ZrSn2S2Se4 [P3m1] by rSCAN -> calculated band gap 0.56 eV